TaCr7 (I4/mmm) by PBEsol+SOC → D(E) averaged from about 0.2 eV below to about 0.2 eV above E_F 0.650 states/eV per atom
Ag2BC2 (I4/mmm) by optB88-vdW → D(E) averaged from about 0.2 eV below to about 0.2 eV above E_F 0.383 states/eV per atom